Simulation summary

InGaSb2 (I-42d), Al substituting for In, 1 in 8 by r2SCAN => lattice constant a 6.336 Å, lattice constant c 12.56 Å, mean distance from the doped site to its 4 nearest neighbours 2.708 Å, change in volume per atom -1.100 %
PtNi2Al3 (P-3m1), (10-10) surface, 10.8 Å film by r2SCAN => surface energy 1.89 J/m²
monoclinic Cs2TaBr2I4 (#12) by SevenNet-l3i5 (machine-learned potential) => lowest optical phonon at the zone centre (negative if imaginary) 13.40 cm⁻¹
monoclinic MoNbAs3 (#12), P dopant on an As site (P_{As}) (next to 3 Mo and 1 Nb), sublattice concentration 1/18 by HISS => density of states within about 0.4 eV of the Fermi level 0.322 states/eV per atom
orthorhombic AlBi2Se4 (#55) by HSE06 => density of states within about 0.4 eV of the Fermi level 0.302 states/eV per atom
(100)-oriented monoclinic Cs2HfCl4Br2 surface (#12), film thickness 19.1 Å by HISS+SOC (remark: doubtful: it includes the strain energy of another functional's geometry) => surface energy 0.09 J/m²
tetragonal PuRu2Si2 (#139) by r2SCAN => density of states within about 0.2 eV of the Fermi level 0.785 states/eV per atom, spin polarisation near the Fermi level 22.34 %, largest spin moment on one atom 5.037 μB
orthorhombic Fr2MgSeS (#46) by PBEsol => electron effective mass 0.22 electron masses
cubic WMn2 (#227), Fe dopant on a Mn site (Fe_{Mn}), sublattice concentration 1/16 by r2SCAN => lattice constant a 6.625 Å, mean distance from the doped site to its 6 nearest neighbours 2.355 Å, change in volume per atom -0.203 %
orthorhombic Ga3Al2B3P8 (#16), neutral vacancy on the B sublattice (V_{B}) (site 3 of 3), periodic cell with 32 atoms by r2SCAN => mean outward shift of the defect site's first shell of neighbours -0.019 Å, largest shift of a host atom 0.070 Å
(11-20)-oriented hexagonal Ti4ZnGeC2 surface (#187), film thickness 7.6 Å by LDA (remark: doubtful: it includes the strain energy of another functional's geometry) => surface energy 2.51 J/m²
Hf2NbVN4 (Cm) by PBEsol+DMFT => largest lasting moment of a d shell in the paramagnet 0.443 μB, largest instantaneous moment of a d shell 1.772 μB, mass enhancement of the quasiparticles 1.486
tetragonal SrLa2S2F4 (#139), Bi dopant on a S site (Bi_{S}), sublattice concentration 1/8 by MACE-MPA-0 (machine-learned potential) => substitution energy 4.48 eV
orthorhombic BaTi2HfO6 (#31), Rb dopant on a Ba site (Rb_{Ba}), sublattice concentration 1/4 by r2SCAN => net spin moment of the cell 7 μB, largest spin moment on one atom 0.697 μB
(010)-oriented orthorhombic WMo2Ge6 surface (#71), film thickness 16.4 Å by PBEsol => density of states within about 0.2 eV of the Fermi level 0.568 states/eV per atom
BeGeN2, thin film exposing the (110) face, roughly 7 angstroms thick, using the ordered phase's crystallographic axes by HSE06 => theoretical smallest direct gap 3.085 eV
RbLiTeCl6 (P312), neutral Rb interstitial, 27-atom cell by r2SCAN => largest shift of a host atom 0.400 Å
trigonal Sc3ZrGe2C2 (#156), Ti dopant on a Sc site (Ti_{Sc}) (site 1 of 3), sublattice concentration 1/12 by SOGGA11 (remark: doubtful: it includes the strain energy of another functional's geometry) => substitution energy -0.23 eV
TiNb2Cu (P4mm), Mo substituting for Ti, 1 in 8 by rVV10 => density of states within about 0.4 eV of the Fermi level 1.016 states/eV per atom
tetragonal AgAlTe2 (silver aluminum ditelluride) (#122), Cd dopant on an Al site (Cd_{Al}), sublattice concentration 1/8 by r2SCAN => substitution energy 0.99 eV
MgZn2Al3Sb3Te3 (Cm) by PBEsol => bulk modulus 49 GPa
orthorhombic CrRu3 (#59) by r²SCAN+rVV10 => density of states within about 0.2 eV of the Fermi level 0.957 states/eV per atom
(110)-oriented tetragonal Pd4NiIn5 surface (#123), film thickness 6.8 Å by HSE06 (remark: doubtful: it includes the strain energy of another functional's geometry) => surface energy 0.95 J/m²
PtOF2, Se substituting for F (2-fold site) in a sheet, 1 in 16 by r²SCAN+D3(BJ)-ATM => substitution energy 2.02 eV
tetragonal Hf3Mn2Ir (#123), Ni dopant on a Mn site (Ni_{Mn}), sublattice concentration 1/8 by PBEsol => density of states within about 0.4 eV of the Fermi level 0.762 states/eV per atom, net spin moment of the cell 0.000 μB, largest spin moment on one atom 0.000 μB
CsCl-type RhIn, Cr dopant on a Rh site (Cr_{Rh}), sublattice concentration 1/16 by r2SCAN => substitution energy 1.36 eV
monoclinic Ga3AlN2As2 (#8) by mBEEF => density of states within about 0.4 eV of the Fermi level 0.100 states/eV per atom
(100)-oriented orthorhombic Cd5S3Te2 surface (#44), film thickness 8.6 Å by HSE06 => electron affinity 3.80 eV
monoclinic C4N2H12Br (#14) by r2SCAN => shear modulus (Hill average) 5.34 GPa, Young's modulus (Hill average) 13.85 GPa, Poisson's ratio (Hill average) 0.296, longitudinal speed of sound in a polycrystal 3.401 km/s, transverse speed of sound in a polycrystal 1.829 km/s, elastic Debye temperature 290.2 K
trigonal TiP2O6F2 (#164), nanosheet, 3L by rVV10 => ionization energy 7.97 eV
monoclinic In2GaSb3 (#12), Sn dopant on a Ga site (Sn_{Ga}), sublattice concentration 1/4 by TM (remark: doubtful: it includes the strain energy of another functional's geometry) => substitution energy 0.07 eV
triclinic GaSe2 (#2), nanosheet, 4L by HSE06+D3 => electron affinity 3.84 eV